Computed values

Within PBEsol+DMFT, NiW5 (No. 65) is found to have a max. long-lived d moment (PM state) of 0.089 μ_B, a maximum short-time (τ = 0) d-shell moment of 1.072 μ_B and a mass enhancement m*/m of 1.092.

RaSnF6 (R-3) was studied in PET-MAD-S 1.6+D3(BJ) (machine-learned potential) (remark: without LO-TO splitting), where its maximum zone-center phonon frequency (no LO-TO splitting) equals 509 cm⁻¹.

Within hybrid DFT (HSE06), Mn2BeMgTe4 (No. 160) (remark: not the ground state) is found to have a V/N of 30.4 Å³/atom.

Within TM, W5Ti4Ta (No. 123) is found to have a density of states N(E) averaged over approximately E_F ± 0.2 eV of 1.474 states/eV per atom.

Within DFT (PBEsol), AmI3 (americium triiodide) (No. 176) is found to have a magnetic moment of 1.50 μB/atom.

Within DFT (r2SCAN), SnMg4SiO8 (No. 156) (under uniaxial strain of +1% in the [1-100] direction) is found to have a conduction-band effective mass of 0.45 m₀.

Zn2CdNi2Se5 (No. 119) was studied in DFT (r2SCAN), where its ρ equals 5.706 g cm⁻³, its mean distance to the closest neighbouring atom equals 2.400 angstrom, its lattice constant a equals 4.012 angstrom, its unit-cell parameter c equals 27.32 angstrom and its mean bond length between the Ni site and its 4 nearest neighbours equals 2.316 angstrom.

Within rVV10, C3H20N4O10 (No. 42) is found to have a conduction-band effective mass of 0.62 m₀.

Within DFT (PBEsol), Pt2Cu2Mn (R-3m) (remark: not the ground state; without LO-TO splitting) is found to have a maximum zone-center phonon frequency (no LO-TO splitting) of 273 cm⁻¹.

Within PBE0-1/3, SnPt4Zr4GeSi2 (No. 6) (under uniaxial strain of -2.4% in the [001] direction) is found to have a theoretical direct band gap of 2.421 eV.

Within DFT (LDA), CAl4Cl6O (R3m) (remark: doubtful) is found to have a harmonic mean of the directional hole effective masses of 1.400 m₀.

MoPtS4 (No. 12) was studied in r2SCAN+rVV10, where its V/N equals 18.8 Å³/atom.

Within DFT (LDA), Sn2Mn2U (No. 139) (remark: not the ground state; doubtful: the average over energy may be far from the value at the Fermi level itself, and can even change the other way) is found to have a density of states N(E) averaged over approximately E_F ± 0.2 eV of 2.124 states/eV per atom.

ramsdellite titanium dioxide (No. 62) (under uniaxial strain of -2.4% in the [001] direction) was studied in DFT (PBEsol) (remark: doubtful: the cell may not be fully relaxed), where its elastic strain energy equals 1.405 meV/atom and its tension-positive uniaxial stress equals -1.458 GPa.

Al3Ni2CoRu2 (No. 160) (uniaxial strain ∥ [1-100]: +3%, transverse dimensions constant) was studied in hybrid DFT (HSE06) (remark: doubtful: the cells may be in different spin or electronic states, so their differences needn't come from the stated change), where its magnetic moment equals 0.42 μB/atom.

AlGaCuNi (No. 216) was studied in DFT (PBEsol), where its formation energy equals -0.34 eV atom⁻¹.